Computed values

ZnInGaO4 (R3m), Ta on In's site, ordered model, charge +2, no free-carrier scattering, 1e20 defects/cm³, 300 K, relaxation-time approximation | HSE06 (partly with r²SCAN force constants) + T-matrix and Boltzmann transport (remark: the same calculation in r2SCAN missed its lab check on dopants that give free carriers; the defect's scattering is probably a little low; the real, disordered material conducts heat much less well) | phonon mean free path ℓ at which the normalised accumulated κ is 50%: 200 nm